DFT results

A Hf atom (bonded to 7 O at 2.00 to 2.29 Å; 5.5 Å into the monoclinic HfO2(010) from the electrode's outer plane) in a stack of monoclinic HfO2(010) between TiN(001) electrodes with 3.7 more O per nm² was studied in PBEsol ΔSCF on r2SCAN geometries (remark: atoms' shifts narrowly missed their lab check; one small model of the interface; the oxide's binding energies are probably too high), where its difference of the Hf 4f binding energy from that of gaseous HfF4 (the solid's counted from the Fermi level, and the gas's from the vacuum level) equals -8.46 eV.